DFT results

According to PBEsol on rescaled r2SCAN geometries, an interstitial oxygen atom paired with a substitutional phosphorus atom on the copper site in Cu (space group Fm-3m) (108-site supercell) (remark: not checked against measurements; only an order of magnitude, with no vibrational entropy) has a common logarithm of the equilibrium pair formation constant at 100 °C (pairs over the product of unbound solutes, each normalised per host atom, at infinite dilution) of 7.6 and a common logarithm of the equilibrium pair formation constant at 400 °C (pairs over the product of unbound solutes, each normalised per host atom, at infinite dilution) of 4.6.
According to PBEsol on rescaled r2SCAN geometries, a pair of substitutional manganese (replacing aluminum) and interstitial oxygen atoms in Al (space group Fm-3m) (108-site supercell) (remark: not checked against measurements; takes r2SCAN's k-mesh correction, which is too large for this functional; may not be converged with the k-mesh; only an order of magnitude, with no vibrational entropy) has a common logarithm of the equilibrium pair formation constant at 100 °C (pairs over the product of unbound solutes, each normalised per host atom, at infinite dilution) of 1.9 and a common logarithm of the equilibrium pair formation constant at 400 °C (pairs over the product of unbound solutes, each normalised per host atom, at infinite dilution) of 1.6.
At the RPBE on rescaled r2SCAN geometries level, the H-N pair (interstitial H and interstitial N) in CuAl2 (space group I4/mcm) (θ phase structure, 96-site supercell) (remark: not checked against measurements; only an order of magnitude, with no vibrational entropy) shows a common logarithm of the equilibrium pair formation constant at 100 °C (pairs over the product of unbound solutes, each normalised per host atom, at infinite dilution) of 1.8 and a common logarithm of the equilibrium pair formation constant at 400 °C (pairs over the product of unbound solutes, each normalised per host atom, at infinite dilution) of 1.5.